amorphous In-Ga-Zn oxide (In:Ga:Zn = 10:1:1), O atom (bonded to 4 In; 2.95 Å from the defect) at interstitial H (charge +1; as a hydroxyl; nearest metals In at 2.5 Å, In at 2.6 Å, In at 2.6 Å, In at 2.9 Å and In at 3.1 Å) | DFT-r2SCAN (remark: not checked against measurements; a learned potential made the glass; without the cell's charged background, about 0.2 eV higher per unit of positive charge; with the core hole its sign may differ) | initial-state chemical shift of the O 1s binding energy from its mean in the defect-free film: 0.33 eV | defect-induced initial-state shift in the O 1s binding energy of the same atom: 0.19 eV
amorphous indium gallium zinc oxide with an atomic ratio of In:Ga:Zn = 2:1:2, O atom (bonded to 3 In and 1 Ga; 3.12 Å from the defect) at an O vacancy (charge 0; the missing O was bonded to 3 In and 1 Ga; nearest metals Ga at 1.8 Å, In at 2.0 Å, In at 2.4 Å, In at 2.5 Å and Ga at 3.5 Å) | DFT-r2SCAN (remark: not checked against measurements; a learned potential made the glass; with the core hole its sign may differ) | initial-state chemical shift of the O 1s binding energy from its mean in the defect-free film: 0.31 eV | defect-induced initial-state shift in the O 1s binding energy of the same atom: 0.04 eV